| compound | symmetry | system | theory | IP [eV] |
|---|---|---|---|---|
| Pb4O2SBr2 | C2/m | (010) face, 8.1-Å-thick slab | mBEEF | 5.4 |
| BaZn2Sb2 | P-3m1 | (11-20) face, 6.8-Å-thick slab | DFT (PBEsol) | 3.5 |
| K5AuP2 | R-3m | (11-20) surface, 13.9 Å film | HSE06 hybrid DFT | 2.5 |
| ScBiS3 | P21/m | (100) surface, 18.3 Å film | r2SCAN meta-GGA | 6.8 |